Calculated properties

HSE06 gives a Re substitutional in elemental silicon (Si) (charge 0, spin 1/2, about D2d symmetry, nucleus: Si with 4 Si at 2.35 to 2.36 Å, 4.51 Å from the atom with the most spin, mean of 8 alike) (remark: a mean over unlike nuclei or directions) a N↑ − N↓ in the atom's Voronoi cell of 0.000 electrons.